Calculated properties

alpha-aluminum oxide (#167), H-Mg pair (H_{i}–Mg_{Al}), charge +1, spin 1/2, about C1 symmetry, nucleus: Al with 6 O at 1.83 to 1.99 Å, 1.88 Å from the atom with the most spin by hybrid DFT (HSE06) (remark: this charge is never the stable one; the isotropic part lacks core polarization) -> ²⁷Al principal hyperfine constant Aii (smallest in magnitude) -21.9 MHz, aluminum-27 A-tensor principal value ranked second by magnitude -24.8 MHz, ²⁷Al principal hyperfine constant Aii (largest in magnitude) -25.6 MHz
wurtzite aluminum nitride, vacant N site, charge -2, spin 1/2, about Cs symmetry, nucleus: Al with 4 N at 1.87 to 1.91 Å, 3.35 Å from the atom with the most spin, mean of 2 alike by hybrid DFT (HSE06) (remark: the isotropic part lacks core polarization) -> ²⁷Al principal hyperfine constant Aii (smallest in magnitude) 11.9 MHz, aluminum-27 A-tensor principal value ranked second by magnitude 12.2 MHz, ²⁷Al principal hyperfine constant Aii (largest in magnitude) 14.6 MHz